{"compound": "Co2 Hf1 O6 Zn1", "space_group": "C2, no. 5", "method": "r2SCAN+U", "ΔHf [eV/atom]": -2.1}
{"compound": "tricopper silicide", "space_group": "I4/mmm, no. 139", "system": "treated as non-magnetic", "method": "r2SCAN", "ΔHf [eV/atom]": 0.0, "lab value": "Cu3Si (phase not stated): formation enthalpy = -13.6 kJ/mol"}
{"compound": "Nb1 O5 Y2", "space_group": "P1̄, no. 2", "method": "r2SCAN", "ΔHf [eV/atom]": -3.2}
{"compound": "tungsten dioxide", "space_group": "P6₃/mmc, no. 194", "method": "rev-vdW-DF2", "ΔHf [eV/atom]": -2.0, "lab value": "WO2 (P21/c): formation enthalpy = -134 kcal/mol"}
{"compound": "Al1 Mg1 Sb1", "space_group": "P3, no. 143", "method": "r2SCAN+rVV10", "ΔHf [eV/atom]": -0.2}
{"compound": "Ag1 H4 In2 O6", "space_group": "P1̄, no. 2", "method": "r2SCAN+rVV10", "ΔHf [eV/atom]": -1.2}
{"compound": "C2 Ni2 O12 Si3", "space_group": "C2/m, no. 12", "method": "r2SCAN+U", "ΔHf [eV/atom]": -2.0}
{"compound": "Nb2 Te5 Zn2", "space_group": "P1, no. 1", "method": "r2SCAN+rVV10", "ΔHf [eV/atom]": -0.5}
{"compound": "Ga1 Ge2 Mn3 Nb3", "space_group": "P6̄2m, no. 189", "method": "LDA", "ΔHf [eV/atom]": -0.3}
{"compound": "Cr2 Se5 W1", "space_group": "C2/m, no. 12", "method": "r2SCAN+rVV10", "ΔHf [eV/atom]": -0.7}
{"compound": "Mg3 O5 Ru1", "space_group": "Cmme, no. 67", "method": "r2SCAN+U", "ΔHf [eV/atom]": -2.4}
{"compound": "C1 Ta7", "space_group": "C2/m, no. 12", "method": "r2SCAN", "ΔHf [eV/atom]": -0.2}
{"compound": "Ba3Mo2As4", "space_group": "Cm", "method": "r2SCAN", "ΔHf [eV/atom]": -0.9}
{"compound": "LaGa2Al2", "space_group": "I4/mmm", "method": "r2SCAN", "ΔHf [eV/atom]": -0.6}
{"compound": "Zr3FeCo2N", "space_group": "Fd-3m", "method": "r2SCAN", "ΔHf [eV/atom]": -0.7}
{"compound": "Al1 Fe1 O6 Sc2", "space_group": "P31m, no. 157", "method": "r2SCAN+U", "ΔHf [eV/atom]": -3.2}
{"compound": "nickel oxyhydroxide", "space_group": "Cm, no. 8", "method": "r2SCAN+rVV10", "ΔHf [eV/atom]": -1.1, "lab value": "NiO(OH) (phase not stated): formation enthalpy = -391.2 kJ/mol, or -1.014 eV/atom (298 K)"}
{"compound": "Cu1 H6 Ra1 Rh1", "space_group": "P2₁/c, no. 14", "method": "r2SCAN+rVV10", "ΔHf [eV/atom]": -0.4}
{"compound": "Ba3 Gd4 O9", "space_group": "R32, no. 155", "method": "r2SCAN", "ΔHf [eV/atom]": -3.4}
{"compound": "O2 Rb1 Tl1", "space_group": "Fdd2, no. 43", "method": "r2SCAN", "ΔHf [eV/atom]": -1.1}
{"compound": "Mo3 N6 Y2", "space_group": "P6̄2m, no. 189", "method": "r2SCAN", "ΔHf [eV/atom]": -1.1}
{"compound": "Ba1 Cu2 O3", "space_group": "I4₁/amd, no. 141", "method": "r2SCAN+U", "ΔHf [eV/atom]": -1.5}
{"compound": "Cu1 Fe2 Ge1", "space_group": "P3̄m1, no. 164", "method": "r2SCAN", "ΔHf [eV/atom]": 0.0}
{"compound": "Ge1 Hf2 Ni9", "space_group": "P4/mmm, no. 123", "method": "PBEsol", "ΔHf [eV/atom]": -0.5}